{"formula": "amorphous InGaZnO4 of low density (4.75 g/cm³)", "case": "O atom (of a hydroxyl; neighbours Ga at 1.90 Å (which has 4 O), Zn at 2.07 Å (5 O), In at 2.52 Å (5 O); H at 0.972 Å; 0.97 Å from the defect) at interstitial H (charge -1; as a hydroxyl; nearest metals Ga at 2.5 Å, Zn at 2.5 Å, Ga at 2.9 Å, Zn at 2.9 Å and Zn at 3.2 Å)", "xc": "r2SCAN meta-GGA", "remark": "such values missed their lab check; a learned potential made the glass; metals trap two of the electrons, and in HSE06 such forms are almost never as stable as charge +1; includes a lasting rearrangement of the glass", "electric quadrupole coupling constant C_Q of the O-17 nucleus [MHz]": -6.52, "electric field gradient asymmetry parameter": 0.59}
{"formula": "amorphous In-Ga-Zn oxide (In:Ga:Zn = 3:1:1)", "case": "O atom (bonded to 2 In, 1 Ga and 1 Zn; 2.59 Å from the defect) at an O vacancy holding one H (charge -1; as H on metal; the missing O was bonded to 3 In and 1 Ga; nearest metals Ga at 1.7 Å, In at 2.4 Å, In at 2.6 Å, In at 2.9 Å and In at 3.4 Å)", "xc": "LAK on r²SCAN geometries", "remark": "such values missed their lab check; a learned potential made the glass; it may ionize in a larger cell; metals trap two of the electrons, and in HSE06 such forms are almost never as stable as charge +1; includes a lasting rearrangement of the glass", "electric quadrupole coupling constant C_Q of the O-17 nucleus [MHz]": 1.97}
{"formula": "amorphous In-Ga-Zn-O (In:Ga:Zn = 2:1:1)", "case": "O atom (bonded to 3 In and 1 Ga at 1.83 to 2.33 Å), pristine, quenched model 4", "xc": "r2SCAN meta-GGA", "remark": "such values missed their lab check; a learned potential made the glass", "electric quadrupole coupling constant C_Q of the O-17 nucleus [MHz]": -2.49, "electric field gradient asymmetry parameter": 0.65}
{"formula": "amorphous In-Ga-Zn-O (In:Ga:Zn = 10:1:1)", "case": "O atom (neighbours Ga at 1.89 Å (which has 4 O), In at 2.14 Å (5 O), In at 2.26 Å (5 O), Zn at 2.28 Å (4 O); 2.5 Å from the defect) at an O vacancy holding one H (charge +1; as H on metal; the missing O was bonded to 2 In, 1 Ga and 1 Zn; nearest metals In at 2.1 Å, Zn at 2.2 Å, In at 2.2 Å, Ga at 2.4 Å and In at 3.6 Å)", "xc": "LAK on r²SCAN geometries", "remark": "such values missed their lab check; a learned potential made the glass", "electric quadrupole coupling constant C_Q of the O-17 nucleus [MHz]": -2.99, "electric field gradient asymmetry parameter": 0.46}